DFT-r2SCAN predicts that the (100) surface of Ta5WC6 [C2/m] (14.1 Å thick layer) has a specific surface energy of 3.22 J/m^2.